amorphous form of In2O3, O atom (bonded to 4 In; 3.70 Å from the defect) at an O vacancy (charge 0; the missing O was bonded to 4 In; nearest metals In at 2.0 Å, In at 2.0 Å, In at 2.4 Å, In at 2.7 Å and In at 4.0 Å) by r2SCAN (remark: such values missed their lab check; a learned potential made the glass; it may ionize in a larger cell) → quadrupole coupling C_Q of ¹⁷O -1.85 MHz, field-gradient asymmetry η 0.33